{"formula": "monoclinic ordered Si₀.₅Ge₂.₅N₄", "sg": "Pm", "case": "+0.75% biaxial strain in the (001) plane", "xc": "r²SCAN", "d_max from N to its first coordination shell [Å]": 1.874, "out-of-plane strain normal to (001) [%]": -0.604}